compound & case & method & remark & biaxial strain of the α-In2Se3-type Al2Se3 layer [%] & magnitude of the electrostatic potential step across a lone α-In2Se3-type Al2Se3 layer on this lattice [V] & BN layer strain (biaxial) [%] \\
\hline
2D heterojunction of monolayer BN and polar α-In₂Se₃-structured monolayer Al₂Se₃ & √7×√7 on √3×√3 cells, rotated by 11°, the polar layer strained to fit & r2SCAN+rVV10 & not checked against measurements & 1.8 & 1.890 & 0.00 \\